| compound | symmetry | functional | result |
|---|---|---|---|
| orthorhombic CaIr2B2 | Fddd | r²SCAN | charge-current spin polarization Pj (majority spin positive) 0.0 %; minimum plasma frequency over all directions 1.96 eV; ωp (maximum over directions) 3.01 eV; ρλ product 41.8 10⁻¹⁶ Ω m²; resistivity–mean free path product along the most favorable axis 27.8 10⁻¹⁶ Ω m²; highest ρλ among the transport axes 65.4 10⁻¹⁶ Ω m² |
| hexagonal La2Os2I | P63/mmc | r2SCAN+rVV10 | charge-current spin polarization Pj (majority spin positive) 0.0 %; rms Fermi velocity 2.00 10⁵ m/s; minimum plasma frequency over all directions 1.35 eV; ρλ product 22.8 10⁻¹⁶ Ω m²; resistivity–mean free path product along the most favorable axis 18.2 10⁻¹⁶ Ω m²; highest ρλ among the transport axes 45.8 10⁻¹⁶ Ω m² |
| Zr3O | R32 | r2SCAN+rVV10 | charge-current spin polarization Pj (majority spin positive) 0.0 %; rms Fermi velocity 2.41 10⁵ m/s; minimum plasma frequency over all directions 1.40 eV; ρλ product 42.7 10⁻¹⁶ Ω m²; resistivity–mean free path product along the most favorable axis 27.4 10⁻¹⁶ Ω m²; highest ρλ among the transport axes 59.4 10⁻¹⁶ Ω m² |
| Zr2Ga | P63/mmc | r²SCAN | charge-current spin polarization Pj (majority spin positive) 0.0 %; minimum plasma frequency over all directions 3.25 eV; ωp (maximum over directions) 5.40 eV; ρλ product 11.8 10⁻¹⁶ Ω m²; resistivity–mean free path product along the most favorable axis 7.4 10⁻¹⁶ Ω m²; highest ρλ among the transport axes 16.9 10⁻¹⁶ Ω m² |
| orthorhombic YbPtGa2 | Cmcm | r²SCAN | charge-current spin polarization Pj (majority spin positive) 0.0 % |
| hexagonal Lu2Y3Si3 | P63/mcm | r²SCAN | charge-current spin polarization Pj (majority spin positive) 0.0 %; minimum plasma frequency over all directions 1.90 eV; ωp (maximum over directions) 2.10 eV; ρλ product 38.3 10⁻¹⁶ Ω m²; resistivity–mean free path product along the most favorable axis 30.4 10⁻¹⁶ Ω m²; highest ρλ among the transport axes 43.9 10⁻¹⁶ Ω m² |
| tetragonal Pd5Hg2Pb | P4/mmm | r²SCAN | charge-current spin polarization Pj (majority spin positive) 0.0 %; minimum plasma frequency over all directions 1.91 eV; ωp (maximum over directions) 2.52 eV; ρλ product 41.6 10⁻¹⁶ Ω m²; resistivity–mean free path product along the most favorable axis 35.2 10⁻¹⁶ Ω m²; highest ρλ among the transport axes 65.5 10⁻¹⁶ Ω m² |
| Pt2Cu7Al7 | C2/m | r²SCAN | charge-current spin polarization Pj (majority spin positive) 0.0 %; minimum plasma frequency over all directions 4.36 eV; ωp (maximum over directions) 5.02 eV; ρλ product 16.9 10⁻¹⁶ Ω m²; resistivity–mean free path product along the most favorable axis 15.3 10⁻¹⁶ Ω m²; highest ρλ among the transport axes 18.0 10⁻¹⁶ Ω m² |